Computed values

Ag2 Ba1 Bi2 Sr1 [P-3m1, #164] | r2SCAN+rVV10 | per-atom electron population of the occupied Ba(5p) states: 6.0 | occupied Ba 5p band centre relative to E_F: -14.35 eV | per-atom electron population of the occupied Ag(4d) states: 9.9 | occupied Ag 4d band centre relative to E_F: -5.28 eV | per-atom electron population of the occupied Bi(6s) states: 1.8 | occupied Bi 6s band centre relative to E_F: -11.19 eV
Ag1 Au12 Zn3 [P4/mmm, #123] | r2SCAN | per-atom electron population of the occupied Ag(4d) states: 9.9 | occupied Ag 4d band centre relative to E_F: -4.59 eV | per-atom electron population of the occupied Au(5d) states: 9.8 | occupied Au 5d band centre relative to E_F: -4.68 eV | per-atom electron population of the occupied Zn(3d) states: 10 | occupied Zn 3d band centre relative to E_F: -7.83 eV
V4SiC2S [P-6m2] | r2SCAN | per-atom electron population of the occupied S(3p) states: 4.5 | occupied S 3p band centre relative to E_F: -5.95 eV
As3 Ge2 P1 Zn2 [C2, #5] | r2SCAN | per-atom electron population of the occupied Zn(3d) states: 10 | centroid of the occupied Zn 3d PDOS (E_VBM = 0): -7.08 eV | per-atom electron population of the occupied Ge(4s) states: 1.3 | centroid of the occupied Ge 4s PDOS (E_VBM = 0): -9.74 eV | per-atom electron population of the occupied Ge(4p) states: 2.4 | per-atom electron population of the occupied As(4s) states: 1.7
Al1 Au4 Ga2 Sr1 [R-3m, #166] | r2SCAN | per-atom electron population of the occupied Al(3p) states: 2.3 | occupied Al 3p band centre relative to E_F: -4.79 eV
Ag2 Cl4 Cs1 Li1 [I-42m, #121] | r2SCAN+rVV10 | per-atom electron population of the occupied Cs(5p) states: 6.0 | centroid of the occupied Cs 5p PDOS (E_VBM = 0): -7.01 eV | per-atom electron population of the occupied Ag(4d) states: 9.9 | centroid of the occupied Ag 4d PDOS (E_VBM = 0): -2.26 eV | per-atom electron population of the occupied Cl(3p) states: 5.7 | centroid of the occupied Cl 3p PDOS (E_VBM = 0): -2.68 eV
Fe2 In1 La2 [Immm, #71] | r2SCAN | per-atom electron population of the occupied In(5s) states: 1.2 | occupied In 5s band centre relative to E_F: -5.89 eV | per-atom electron population of the occupied In(5p) states: 2.5 | occupied In 5p band centre relative to E_F: -1.92 eV
Al1 Cr1 Fe1 W1 [F-43m, #216] | r2SCAN | per-atom electron population of the occupied W(5d) states: 4.9 | occupied W 5d band centre relative to E_F: -3.04 eV | per-atom electron population of the occupied Cr(3d) states: 5.3 | occupied Cr 3d band centre relative to E_F: -1.82 eV | per-atom electron population of the occupied Fe(3d) states: 6.9 | occupied Fe 3d band centre relative to E_F: -2.43 eV
SrGeOS [Pbcm] | r2SCAN | per-atom electron population of the occupied Ge(4s) states: 1.5 | centroid of the occupied Ge 4s PDOS (E_VBM = 0): -5.48 eV | per-atom electron population of the occupied Ge(4p) states: 1.7 | centroid of the occupied Ge 4p PDOS (E_VBM = 0): -2.99 eV | per-atom electron population of the occupied O(2p) states: 5.1 | centroid of the occupied O 2p PDOS (E_VBM = 0): -3.60 eV
Ba3 S2 Se1 [C2/c, #15] | r2SCAN+rVV10 | per-atom electron population of the occupied Ba(5p) states: 6.0 | centroid of the occupied Ba 5p PDOS (E_VBM = 0): -11.70 eV | per-atom electron population of the occupied Se(4p) states: 5.5 | centroid of the occupied Se 4p PDOS (E_VBM = 0): -0.72 eV | per-atom electron population of the occupied S(3p) states: 5.5 | centroid of the occupied S 3p PDOS (E_VBM = 0): -0.86 eV
La2 Se5 Sn1 Zn1 [Cmc2_1, #36] | r2SCAN+rVV10 | per-atom electron population of the occupied La(5d) states: 1.7 | per-atom electron population of the occupied La(4f) states: 0.2 | centroid of the occupied La 4f PDOS (E_VBM = 0): -2.21 eV | per-atom electron population of the occupied Zn(3d) states: 10 | centroid of the occupied Zn 3d PDOS (E_VBM = 0): -7.23 eV | per-atom electron population of the occupied Sn(5s) states: 1.9
Ga12 La2 Ru1 [P4/nbm, #125] | r2SCAN | per-atom electron population of the occupied La(5d) states: 2.2 | occupied La 5d band centre relative to E_F: -2.51 eV | per-atom electron population of the occupied La(4f) states: 0.2 | occupied La 4f band centre relative to E_F: -1.50 eV | per-atom electron population of the occupied Ru(4d) states: 7.6 | occupied Ru 4d band centre relative to E_F: -1.99 eV
Au1 In3 La3 [C2/m, #12] | r2SCAN | per-atom electron population of the occupied In(5s) states: 1.2 | occupied In 5s band centre relative to E_F: -5.38 eV | per-atom electron population of the occupied In(5p) states: 2.3 | occupied In 5p band centre relative to E_F: -1.56 eV
sodium tetrafluoroberyllate (Na2BeF4) [P2_1/c, #14] | r2SCAN | per-atom electron population of the occupied F(2p) states: 5.7 | centroid of the occupied F 2p PDOS (E_VBM = 0): -1.20 eV
usovite-type Ba2CaCuV2F14 | r2SCAN+U | per-atom electron population of the occupied F(2p) states: 5.7 | centroid of the occupied F 2p PDOS (E_VBM = 0): -4.72 eV
Ba2 K1 Nb3 O10 [P4/mmm, #123] | r2SCAN | per-atom electron population of the occupied O(2p) states: 5.0 | centroid of the occupied O 2p PDOS (E_VBM = 0): -2.09 eV